{"formula": "amorphous InGaZnO4 of low density (5.24 g/cm³)", "case": "O atom (bonded to 1 In, 1 Ga and 1 Zn at 1.86 to 2.13 Å), defect-free, quenched sample 8", "xc": "HSE06 on r²SCAN geometries", "remark": "such values missed their lab check; a learned potential made the glass", "¹⁷O quadrupolar coupling constant C_Q [MHz]": 3.17}